DFT results

compound  space group  functional  density [g/cm³]  cohesive energy [eV/atom]  states at Fermi level [per eV per atom]
ZrCd3  Pm-3m  DFT (r2SCAN)  8.43  2.36  0.77